compound; system; method; remark; result
OH-terminated monoclinic HfO2(-111) (2.3 terminal and 2.3 bridging OH nm⁻²); bis(ethylcyclopentadienyl)ruthenium adsorbed, 1.31 nm² cell; transition-state theory on ωB97M-V//r2SCAN+rVV10; not checked against measurements; "Arrhenius activation energy Ea,des for desorption of the intact molecule, T = 250 °C 1.09 eV; log10 of the molecular desorption rate constant in s⁻¹ at 150 °C 4.7; log10 of the molecular desorption rate constant in s⁻¹ at 250 °C 7.2; log10 of the molecular desorption rate constant in s⁻¹ at 350 °C 8.9; log10 of the molecular desorption rate constant in s⁻¹ at 450 °C 10.1"
amorphous SiO2 with 4.1 OH per nm²; "reaction [C6H5O3P]H* + HfCl4 → [C6H5O3P]HfCl3* + HCl at a full inhibitor layer of phenylphosphonic acid (bound by PhPO3H2 + OH* → PC6H6O3* + H2O; 3.4 per nm²), 1.45 nm² cell"; r2SCAN+rVV10; "not checked against measurements; a chelated product may be lower; one patch of a glass that a learned potential made; the slab has a lower form"; overall reaction energy, separated reactants to separated products 0.28 eV
bare Rh(111) surface; "MoO2Cl2 adsorbed on a full inhibitor layer of (dimethylamino)trimethylsilane (bound by SiMe3(NMe2) → SiC5H14N* + ½ H2; 2.0 per nm²), less one molecule per cell,, 0.99 nm² cell"; optB88-vdW//r2SCAN+rVV10; "not checked against measurements; its electronic state is in doubt; r2SCAN+rVV10's magnetism here may be an artefact"; E_ads of the molecule (negative = bound) -2.35 eV
Cu2O(100) with 5.6 bridging OH/nm² standing in for copper's native oxide, carrying the product of the reaction O-H* + WF6 → O-WF5* + HF; H2 adsorbed, 1.43 nm² cell; optB88-vdW//r2SCAN+rVV10; not checked against measurements; E_ads of the molecule (negative = bound) -0.10 eV